First-principles data

Bi4 Cr1 S7 (C2/m, No. 12) by DFT-HSE06 → calculated Eg 0.76 eV
MgPd2Cu2 (C2/m) by DFT-r2SCAN → calculated Eg 0.00 eV
Pa3 Se8 Tl2 (C2/m, No. 12) by DFT-HSE06 → calculated Eg 0.39 eV
K2 O3 Si1 (Cmce, No. 64) by DFT-r2SCAN → calculated Eg 5.03 eV
CsCdRhF6 (Imma) by DFT-HSE06 → calculated Eg 3.36 eV
LiTlNiF6 (P42nm) by r2SCAN+U → calculated Eg 2.91 eV
RbP (Pnma) by DFT-HSE06 → calculated Eg 0.00 eV
K2LuIrO6 (Fm-3m) by DFT-HSE06 → calculated Eg 0.00 eV
C2H5NO (R3c, No. 161) by r2SCAN+rVV10 → calculated Eg 5.33 eV
Nb3Mo3Al2 (R32) by DFT-r2SCAN → calculated Eg 0.00 eV
MgMnV(PO4)2F2 (P1) by r2SCAN+U → calculated Eg 0.68 eV
Ag1 Cl5 Tc1 (P-1, No. 2) by DFT-HSE06 → calculated Eg 1.96 eV
Co2 Cu1 Hf3 (P4/mmm, No. 123) by DFT-r2SCAN → calculated Eg 0.00 eV
Co2 Ga4 La3 (C2/m, No. 12) by DFT-r2SCAN → calculated Eg 0.00 eV
Gd1 Hg1 K1 S3 (Cmcm, No. 63) by DFT-HSE06 → calculated Eg 2.81 eV
Tl4ZrS4 (P-1) by DFT-HSE06 → calculated Eg 2.08 eV
Ag1 Ir1 Y3 (Fmmm, No. 69) by DFT-r2SCAN → calculated Eg 0.00 eV
Al2 Ge1 O6 Sr1 (C2/c, No. 15) by DFT-HSE06 → calculated Eg 5.61 eV
Ga1 Mn1 Rh1 Ru1 (F-43m, No. 216) by DFT-r2SCAN → calculated Eg 0.00 eV
Ag1 Br5 Fe1 (C2/c, No. 15) by DFT-HSE06 → calculated Eg 0.54 eV
C20H14F4I2N4O2 (P-1) by DFT-HSE06 → calculated Eg 4.24 eV
Fe1 O6 Sb1 Sr2 (I4/m, No. 87) by DFT-HSE06 → calculated Eg 3.47 eV
cobaltaustinite (CaCo(AsO4)(OH)) by DFT-HSE06 → calculated Eg 4.01 eV
BeSnF4 (P21/m) by DFT-HSE06 → calculated Eg 5.64 eV
C3H8N2O (P21/c, No. 14) by r2SCAN+rVV10 → calculated Eg 5.40 eV
As2 Co2 O8 Sr1 (R-3, No. 148) by DFT-HSE06 → calculated Eg 3.75 eV
Ag2 Cd1 F6 Tl2 (C2/m, No. 12) by DFT-HSE06 → calculated Eg 3.78 eV
Ca2PdSb2 (C2/m) by r2SCAN+rVV10 → calculated Eg 0.00 eV
Ho1 La2 S6 Tl3 (C2/m, No. 12) by DFT-HSE06 (remark: 4f levels left out) → calculated Eg 2.31 eV
Au1 Ga1 (Pnma, No. 62) by DFT-r2SCAN → calculated Eg 0.00 eV; vs expt.: band gap = 0 eV (B31, a metal, no gap)
O6 Sb1 Sr2 Zn1 (I4/m, No. 87) by DFT-r2SCAN → calculated Eg 0.00 eV
Br8 Na3 Pu1 Tl3 (R-3m, No. 166) by DFT-HSE06 → calculated Eg 0.47 eV